Simulation summary

| compound | case | theory | remark | minimum segregation energy over all sites, relative to a substitutional site in bulk Mo (negative if bound) [eV] |
|---|---|---|---|---|
| Ag at the Σ3 (111)[1-10] symmetric tilt grain boundary of bcc Mo | 1 solute atom per 0.69 nm² | RPBE | the same calculation in r2SCAN missed its lab check | -1.21 |